Within r²SCAN, a neutral Ge vacancy (site 1 of 4) in tetragonal Ge3C2 (space group I-4m2) (50-atom cell) is found to have a mean radial displacement of the defect's first coordination shell (positive outward) of 0.186 angstrom and a largest displacement magnitude among host-lattice atoms of 0.191 angstrom.